Simulation summary

When an In atom (bonded to 5 O at 2.06 to 2.26 Å) in amorphous InGaZnO4 (a-InGaZnO4) (quenched structure 1, no defects) is calculated with r2SCAN meta-GGA (remark: such values missed their lab check, which had only other elements; a learned potential made the glass), the ¹¹⁵In NQCC (C_Q) is 308 MHz and the EFG asymmetry parameter η is 0.83.